Compound  Space group  System  observed  Method  Remark  Result
orthorhombic MgPtPdSi  Pmmm  -  -  GGA-PBEsol  without LO-TO splitting  highest phonon wavenumber at q = 0 (without LO–TO splitting) 321 cm⁻¹
inverse perovskite Ca3SnO  -  under uniaxial strain of -4.5% in the [111] direction  -  rev-vdW-DF2  -  calculated band-gap energy 0.0 eV
CuNiCo4  F-43m  on the lattice of TiNiCo4  -  r2SCAN+rVV10  -  density of states within about 0.2 eV of the Fermi energy 0.896 states/eV per atom; spin polarization around the Fermi energy -69.82 %; largest on-site spin moment 2.017 μ_B
cubic NaLi2As  Fm-3m  -  -  HSE06 hybrid DFT  -  calculated band-gap energy 1.8 eV
cubic FeOsRhGe  F-43m  -  -  HISS  -  net magnetic moment μ 1.2 μ_B/atom
cubic BaSrGa  F-43m  -  -  r2SCAN meta-GGA  -  E_form -0.3 eV atom⁻¹
cubic RhPSe  P213  -  -  PET-OMat-S (machine-learned potential)  without LO-TO splitting  highest phonon wavenumber at q = 0 (without LO–TO splitting) 390 cm⁻¹
orthorhombic Rb4HCl3  Cmmm  -  -  r2SCAN meta-GGA  -  total (electronic + ionic) dielectric constant 6
trigonal ZrCr2SiC4  P3m1  -  -  AM05  doubtful: the average over energy may be far from the value at the Fermi level itself, and can even change the other way  density of states within about 0.2 eV of the Fermi energy 0.513 states/eV per atom
cubic Pd4Mg3In5  P-43m  -  -  OFR2  -  E_form -0.5 eV atom⁻¹
triclinic CsSiSe3  P-1  -  -  GGA-PBEsol  -  bulk modulus B 15 GPa
NbWSSe3  P3m1  -  -  rVV10  -  density of states within about 0.2 eV of the Fermi energy 0.491 states/eV per atom; G_Hill 27.21 GPa; Young's modulus E in the Hill approximation 69.29 GPa; elastic stiffness constant C11 159.4 GPa; elastic stiffness constant C12 47.23 GPa; elastic stiffness constant C13 13.18 GPa
orthorhombic CsTlGeCl5Br  Imm2  -  -  rev-vdW-DF2  -  lowest optical phonon frequency at Γ (imaginary shown as negative) 24.90 cm⁻¹
orthorhombic TaNb2  Cmcm  -  -  GGA-PBEsol  without LO-TO splitting  highest phonon wavenumber at q = 0 (without LO–TO splitting) 204 cm⁻¹
CuAu-ordered copper gallium sulfide  P-4m2  -  CuGaS2 (I-42d): electron mass 0.13 m_e (phase-shift-difference)  r2SCAN meta-GGA  -  electron effective mass m* 0.17 m₀
tetragonal Co2NiAl  P4/mmm  external pressure of 6 GPa  -  GGA-PBEsol  -  cell volume per atom 11 A^3/atom